DFT results

- BaCu2SnSe4 (Ama2), Ga substituting for Sn, 1 in 4: r²SCAN lattice constant a 10.96 Å, lattice constant b 11.40 Å, lattice constant c 6.753 Å, mean distance from the doped site to its 4 nearest neighbours 2.428 Å, change in volume per atom -1.271 %
- HgZn4Se3Te2 (C2): HSE06 lattice constant a 4.205 Å, lattice constant b 4.221 Å, lattice constant c 29.91 Å, density 5.969 g/cm³, mean distance to the nearest neighbour 2.544 Å, mean distance from Hg to its 4 nearest neighbours 2.730 Å